We ran r2SCAN+rVV10 on the (001) surface of HoClF2 (No. 136) (remark: 4f levels left out) and found that its semilocal electron affinity χ = E_vac − E_C is 3.27 eV and its ionization energy (IE) calculated with a semilocal XC functional is 9.57 eV.

When the (010) surface of AlRbH2 (No. 63) is calculated with r2SCAN+rVV10, the semilocal electron affinity χ = E_vac − E_C is 1.03 eV and the ionization energy (IE) calculated with a semilocal XC functional is 2.26 eV.

When the (10-11) surface of ZrGe2O6 (No. 162) is calculated with r2SCAN, the semilocal electron affinity χ = E_vac − E_C is 3.90 eV and the ionization energy (IE) calculated with a semilocal XC functional is 8.04 eV.

We ran r2SCAN+rVV10 on the (001) surface of NbTiBiO6 (No. 1) (remark: a learned potential puts a cut that couldn't be used 0.21 J/m² lower) and found that its semilocal electron affinity χ = E_vac − E_C is 3.43 eV and its ionization energy (IE) calculated with a semilocal XC functional is 6.27 eV.

When the (10-12) surface of VCa2O3 (No. 164) is calculated with r2SCAN+rVV10, the semilocal electron affinity χ = E_vac − E_C is -0.12 eV and the ionization energy (IE) calculated with a semilocal XC functional is 1.67 eV.

We ran r2SCAN on the (3-2-12) surface of Sr6BiAlB6O18 (No. 148) (remark: about 0.3 eV less on a face of like energy) and found that its semilocal electron affinity χ = E_vac − E_C is 1.17 eV and its ionization energy (IE) calculated with a semilocal XC functional is 5.94 eV.

We ran r2SCAN+rVV10 on the (101) surface of KBaPO4 (Pnma) (remark: about 1.2 eV less on a face of like energy) and found that its semilocal electron affinity χ = E_vac − E_C is 0.00 eV and its ionization energy (IE) calculated with a semilocal XC functional is 5.94 eV.

When the (010) surface of CdCu2GeS4 (No. 7) is calculated with r2SCAN+rVV10, the semilocal electron affinity χ = E_vac − E_C is 4.27 eV and the ionization energy (IE) calculated with a semilocal XC functional is 5.10 eV.

When the (001) surface of NiRb2O2 (No. 139) is calculated with r2SCAN+U+rVV10 (remark: about 1.0 eV more on a face of like energy), the semilocal electron affinity χ = E_vac − E_C is 0.98 eV and the ionization energy (IE) calculated with a semilocal XC functional is 3.63 eV.

When the (10-116) surface of ordered MgTe0.25Se0.75 (No. 160) is calculated with r2SCAN, the semilocal electron affinity χ = E_vac − E_C is 3.34 eV and the ionization energy (IE) calculated with a semilocal XC functional is 5.56 eV.

When the (11-1) surface of SnHgAg2Te3S (No. 8) is calculated with r2SCAN+rVV10 (remark: a learned potential puts a cut that couldn't be used 0.05 J/m² lower), the semilocal electron affinity χ = E_vac − E_C is 4.86 eV and the ionization energy (IE) calculated with a semilocal XC functional is 5.11 eV.

We ran r2SCAN+U+rVV10 on the (100) surface of Ni3Ca2O8 (No. 12) (remark: about 3.5 eV more on a face of like energy; a learned potential puts a cut that couldn't be used 0.40 J/m² lower) and found that its semilocal electron affinity χ = E_vac − E_C is 1.90 eV and its ionization energy (IE) calculated with a semilocal XC functional is 3.04 eV.

We ran r2SCAN on the (10-14) surface of Nb2SrBa3O9 (No. 176) and found that its semilocal electron affinity χ = E_vac − E_C is 1.37 eV and its ionization energy (IE) calculated with a semilocal XC functional is 5.63 eV.

We ran r2SCAN+rVV10 on the (100) surface of PbCaI4 (No. 12) and found that its semilocal electron affinity χ = E_vac − E_C is 3.27 eV and its ionization energy (IE) calculated with a semilocal XC functional is 6.25 eV.

We ran r2SCAN+rVV10 on the (110) surface of KGaTe2 (I-42d) (remark: about 0.5 eV more on a face of like energy) and found that its semilocal electron affinity χ = E_vac − E_C is 2.97 eV and its ionization energy (IE) calculated with a semilocal XC functional is 4.73 eV.

When the (110) surface of PdSeO4 (No. 15) is calculated with r2SCAN+rVV10, the semilocal electron affinity χ = E_vac − E_C is 5.35 eV and the ionization energy (IE) calculated with a semilocal XC functional is 6.93 eV.

We ran r2SCAN+rVV10 on the (0001) surface of Ge2P2S6 (No. 148) and found that its semilocal electron affinity χ = E_vac − E_C is 4.27 eV and its ionization energy (IE) calculated with a semilocal XC functional is 5.80 eV.

When the (100) surface of Bi2CaO4 (No. 12) is calculated with r2SCAN+rVV10, the semilocal electron affinity χ = E_vac − E_C is 1.67 eV and the ionization energy (IE) calculated with a semilocal XC functional is 4.70 eV.

We ran r2SCAN+rVV10 on the (110) surface of Zn2NCl (No. 33) (remark: from the mean of two faces 0.9 eV apart) and found that its semilocal electron affinity χ = E_vac − E_C is 4.07 eV and its ionization energy (IE) calculated with a semilocal XC functional is 6.57 eV.

When the (10-10) surface of wurtzite InP (P63mc) is calculated with r2SCAN+rVV10, the semilocal electron affinity χ = E_vac − E_C is 4.22 eV and the ionization energy (IE) calculated with a semilocal XC functional is 5.35 eV. In the lab, InP (F-43m) shows an electron affinity of 4.35 eV. In the lab, InP (phase not stated) shows an ionisation energy of 5.69 eV (photothreshold).

When the (010) surface of AlIn2AsSe3 (No. 8) is calculated with r2SCAN+rVV10, the semilocal electron affinity χ = E_vac − E_C is 4.48 eV and the ionization energy (IE) calculated with a semilocal XC functional is 5.53 eV.

When the (10-10) surface of K3P (No. 194) is calculated with r2SCAN+rVV10, the semilocal electron affinity χ = E_vac − E_C is 1.36 eV and the ionization energy (IE) calculated with a semilocal XC functional is 2.02 eV.

We ran r2SCAN+rVV10 on the (11-20) surface of 24R-SiC (No. 160) and found that its semilocal electron affinity χ = E_vac − E_C is 4.12 eV and its ionization energy (IE) calculated with a semilocal XC functional is 6.17 eV. As measured, SiC (cubic, F-43m) has an ionisation energy of 7 eV (photoemission threshold). As measured, SiC (phase not stated) has an electron affinity of 4 eV.

When the (010) surface of Ag3AsS4 (Pmn21) is calculated with r2SCAN+rVV10, the semilocal electron affinity χ = E_vac − E_C is 4.86 eV and the ionization energy (IE) calculated with a semilocal XC functional is 5.82 eV.

When the (001) surface of SiSe2 (No. 137) is calculated with r2SCAN+rVV10, the semilocal electron affinity χ = E_vac − E_C is 3.80 eV and the ionization energy (IE) calculated with a semilocal XC functional is 5.06 eV.

We ran r2SCAN on the (110) surface of ZnSb2O4 (No. 135) and found that its semilocal electron affinity χ = E_vac − E_C is 3.85 eV and its ionization energy (IE) calculated with a semilocal XC functional is 6.88 eV.

We ran r2SCAN+U+rVV10 on the (0001) surface of Ta2Ni2Mg2O9 (No. 165) and found that its semilocal electron affinity χ = E_vac − E_C is 1.85 eV and its ionization energy (IE) calculated with a semilocal XC functional is 5.84 eV.

When the (01-12) surface of Ge3TeSe2 (No. 156) is calculated with r2SCAN+rVV10 (remark: a learned potential puts a cut that couldn't be used 0.15 J/m² lower), the semilocal electron affinity χ = E_vac − E_C is 4.14 eV and the ionization energy (IE) calculated with a semilocal XC functional is 4.74 eV.

We ran r2SCAN+rVV10 on the (102) surface of NdCuS2 (P21/c) (remark: about 0.8 eV more on a face of like energy; 4f levels left out) and found that its semilocal electron affinity χ = E_vac − E_C is 3.35 eV and its ionization energy (IE) calculated with a semilocal XC functional is 4.70 eV.

When the (01-120) surface of Ga4CdSb4Se (No. 160) is calculated with r2SCAN+rVV10, the semilocal electron affinity χ = E_vac − E_C is 4.09 eV and the ionization energy (IE) calculated with a semilocal XC functional is 4.69 eV.

When the (10-10) surface of GaInS3 (No. 169) is calculated with r2SCAN+rVV10 (remark: about 0.3 eV more on a face of like energy), the semilocal electron affinity χ = E_vac − E_C is 3.73 eV and the ionization energy (IE) calculated with a semilocal XC functional is 6.35 eV.

We ran r2SCAN on the (010) surface of NbNpO4 (No. 15) and found that its semilocal electron affinity χ = E_vac − E_C is 3.30 eV and its ionization energy (IE) calculated with a semilocal XC functional is 4.06 eV.